Simulation summary

Calculations on a neutral N vacancy (site 4 of 5) in Hf3TiN4 in C2/m (48-atom cell) with r2SCAN meta-GGA yield a near-Fermi-level density of states (DOS, window half-width ≈ 0.4 eV) of 0.345 states/eV per atom.
Calculations on a neutral missing antimony atom (4-fold site) in Cu₂BaSb₂ in No. 129 (30-atom simulation cell) with r2SCAN+SOC yield a near-Fermi-level density of states (DOS, window half-width ≈ 0.4 eV) of 0.302 states/eV per atom.
Calculations on Hf substituting for Ti (14-fold site) in Ti10Sn7 in P-31m (1 in 20) with optB88-vdW yield a near-Fermi-level density of states (DOS, window half-width ≈ 0.4 eV) of 0.909 states/eV per atom.
Calculations on La2Ni3ZnSi4 in P-4m2 with HSE06 hybrid DFT yield a near-Fermi-level density of states (DOS, window half-width ≈ 0.4 eV) of 0.318 states/eV per atom.
With DFT (PBEsol), we obtain for ScTaC2 in Pmmn a near-Fermi-level density of states (DOS, window half-width ≈ 0.4 eV) of 0.158 states/eV per atom.
Calculations on Ga₅Ni in No. 140 with r2SCAN+rVV10 (remark: doubtful) yield a near-Fermi-level density of states (DOS, window half-width ≈ 0.4 eV) of 0.229 states/eV per atom.
Calculations on Al₄Cu₃PdLa₂ in No. 21 with OFR2 yield a near-Fermi-level density of states (DOS, window half-width ≈ 0.4 eV) of 0.646 states/eV per atom.
Calculations on a cadmium-for-calcium substitution (14-fold site) in Ga₂MgCa₅ in No. 69 (1/20 substitution) with DFT (PBEsol) yield a near-Fermi-level density of states (DOS, window half-width ≈ 0.4 eV) of 0.849 states/eV per atom.
With vdW-DF2, we obtain for Al₃CrLa₂ in No. 194 a near-Fermi-level density of states (DOS, window half-width ≈ 0.4 eV) of 0.759 states/eV per atom, a degree of spin polarisation around EF of -6.59 % and a maximum spin magnetic moment on a single atom of 2.760 μB.
Calculations on a lanthanum-for-yttrium substitution in InPd₄Y₂Ge₃ in No. 21 (1/6 substitution) with DFT (PBEsol) yield a near-Fermi-level density of states (DOS, window half-width ≈ 0.4 eV) of 0.570 states/eV per atom.
With DFT (PBEsol), we obtain for a neutral missing iron atom in Zn₂Fe₂OTe₃ in No. 17 (32-atom simulation cell) a near-Fermi-level density of states (DOS, window half-width ≈ 0.4 eV) of 0.702 states/eV per atom, a degree of spin polarisation around EF of -10.37 %, a total spin moment ms of the cell of 2.711 μB and a maximum spin magnetic moment on a single atom of 2.713 μB.
With rev-vdW-DF2, we obtain for Mn substituting for Pt (site 1 of 4) in NbPt3 in P21/m (8.33% Mn) a near-Fermi-level density of states (DOS, window half-width ≈ 0.4 eV) of 0.576 states/eV per atom, a degree of spin polarisation around EF of -14.68 %, a total spin moment ms of the cell of 3.213 μB and a maximum spin magnetic moment on a single atom of 3.236 μB.
Calculations on a neutral nitrogen interstitial defect in Ni₃Pd₃Ge₂Si in No. 157 (27-atom simulation cell) with optPBE-vdW yield a near-Fermi-level density of states (DOS, window half-width ≈ 0.4 eV) of 0.336 states/eV per atom.
With DFT-LDA, we obtain for Pt substituting for Ge in L12 Ni3Ge in Pm-3m (1 in 8) a near-Fermi-level density of states (DOS, window half-width ≈ 0.4 eV) of 1.004 states/eV per atom.
With r2SCAN meta-GGA, we obtain for Cu₂LuO₄ in No. 88 (remark: doubtful: the cell may not be fully relaxed) a near-Fermi-level density of states (DOS, window half-width ≈ 0.4 eV) of 0.242 states/eV per atom, a degree of spin polarisation around EF of 89.78 % and a maximum spin magnetic moment on a single atom of 0.376 μB.
Calculations on Ga₂Zr₈BC in No. 89 with WC yield a near-Fermi-level density of states (DOS, window half-width ≈ 0.4 eV) of 1.018 states/eV per atom.